r2SCAN+rVV10 predicts that monoclinic K2NiBr6 (space group C2/m, monoclinic) has a volume of 32.4 Å³ per atom. PBE gives hexagonal lithium borocarbide (space group P-6m2, hexagonal) a volume of 7.7 Å³ per atom.